Calculated properties

ordered Si0.5Sn0.5 (Pmma) was studied in GGA-PBEsol, where its volume equals 21.4 Å³ per atom.

Within DFT-LDA, Al1 Ga1 In3 N8 Y3 (Cm) (uniaxial strain ∥ [001]: -1.2%) is found to have a volume of 12.0 Å³ per atom.

Bi3 Sr5 (P6_3/mcm) was studied in GGA-PBEsol, where its volume equals 37.3 Å³ per atom.

Within PET-OMat-S (machine-learned potential), GeSe2 (germanium diselenide) (I-42d) (uniaxial strain ∥ [001]: +4.5%) is found to have a volume of 29.8 Å³ per atom.